Simulation summary

Q: What does r2SCAN meta-GGA give for YMoGe3 in #194?
A: The mean atomic volume is 19 A^3/atom.

Task: estimate the r2SCAN meta-GGA result for FePt2Cu3 in #70.
Answer: mean atomic volume 13 A^3/atom

Task: estimate the r2SCAN meta-GGA result for Sc6AsTe3Se2 in #12.
Answer: mean atomic volume 23 A^3/atom

Task: estimate the r2SCAN meta-GGA result for La5Rh2Ga in #140.
Answer: mean atomic volume 28 A^3/atom